Computed values

Compound  Symmetry  Theory  Result
YMg3  Pm-3m  r²SCAN  lightness (L*) 76; a* (CIELAB colour) 6; colour coordinate b* 7; chroma C* 9
LaCuAl4Ge2  R-3m  r²SCAN  Re(ε) at 633 nm 14; dielectric loss factor ε″ at 633 nm wavelength 21
Hf2Ni3CuIn2  P3m1  r²SCAN  reflectance at 450 nm 47 %; reflectance at 550 nm 46 %; reflectance at 633 nm 40 %; reflectance at 650 nm 39 %
Sr2CaWO6  C2/m  r²SCAN  energy separation between the two highest valence bands 0.08 eV